PBEsol predicts that AuInO2 (space group P63/mmc) (-2.4% [11-20] uniaxial strain) has a unit-cell edge length c of 12.41 Å, a ρ of 9.839 g/cc, an average nearest-neighbor distance ⟨dNN⟩ of 2.070 Å, a shortest bond length from O to its first coordination sphere of 2.038 Å, a maximum distance from O to its first-shell neighbors of 2.191 Å and a mean ε_trans of 0.669 %.

PBE gives L12 Cu3Pd (remark: doubtful) a mean magnitude of the group velocity on the Fermi surface of 6.286 10⁵ m/s.

PET-MAD-S 1.6 (machine-learned potential) predicts that CdS2Sn (space group I4/mcm) has an elastic constant C11 of 15.18 GPa, an elastic constant C12 of 1.33 GPa, an elastic constant C13 of 3.94 GPa, an elastic constant C33 of 60.74 GPa and an elastic constant C44 of 1.40 GPa.

r2SCAN gives Al3CuPt (space group P3m1) ((0001) in-plane biaxial strain of +2%) an atomic volume of 15.9 A^3/atom.

Stillinger-Weber (force field) predicts that CdHg2S4Zn (space group Amm2) ((100) in-plane biaxial strain of +1.5%) has an atomic volume of 24.1 A^3/atom.

r2SCAN+rVV10 predicts that TiSiO4 (space group Cmmm) (remark: doubtful: it includes the strain energy of another functional's geometry) has a formation energy of -3.13 eV atom⁻¹.

PBE predicts that InLiO2 (space group R-3m) has an average electron effective mass of 0.32 mₑ.

r2SCAN gives PdSb3 (space group Im-3) a N(E) within ~0.4 eV of EF of 0.458 states/eV per atom.

WC predicts that Li3SI (space group R3) has a directionally averaged hole effective mass (harmonic mean) of 0.748 mₑ.

PBEsol predicts that AlIn2O6Sc (space group R3) (-1% [0001] uniaxial strain) (remark: doubtful) has a directionally averaged hole effective mass (harmonic mean) of 2.945 mₑ.

MACE-MPA-0 (machine-learned potential) gives HfSiN2O (space group P21) a lowest q = 0 optical phonon frequency ν_opt (minus sign if imaginary) of 96.55 cm⁻¹.

r2SCAN gives Hf2Rh (space group I4/mcm) an atomic volume of 19.3 A^3/atom.

PBEsol gives a two-dimensional structure of ordered Mg0.5Cd0.5Cl2 an E_vac − E_CBM of 3.87 eV.

revPBE gives Sc3InN4 (space group Cmmm) (+1% uniaxial strain along [001]) a directionally averaged hole effective mass (harmonic mean) of 0.419 mₑ.

PBEsol predicts that TiNiSi2 (space group Pmn21) (-0.8% biaxial strain in the (001) plane) has a N(E) within ~0.2 eV of EF of 0.364 states/eV per atom, a strain energy per atom of 1.844 meV/atom and a ⟨σ∥⟩ (tension positive) of -2.759 GPa.

PBEsol gives GeHfO4 (space group I41/a) an average electron effective mass of 0.73 mₑ.